Calculated properties

1. GeO2 on Ge(001), interstitial H (charge -1; 7.8 Å into the Ge from the interface; nearest its centre are H at 0.0 Å, Ge at 1.7 Å and Ge at 2.5 Å) in a stack: PBEsol on HSE06 geometries (remark: atoms' shifts narrowly missed their lab check; one small model of the interface) initial-state ΔBE(Ge 2p) due to the defect (avg. of 2 atoms, 3.0 Å from defect center) -0.18 eV, change in initial-state Ge 2p binding energy caused by the defect at one atom 4.4 Å from its centre -0.63 eV, initial-state ΔBE(Ge 2p) due to the defect (avg. of 4 atoms, 4.6 Å from defect center) -0.17 eV, change in initial-state Ge 2p binding energy caused by the defect at one atom 4.7 Å from its centre -0.16 eV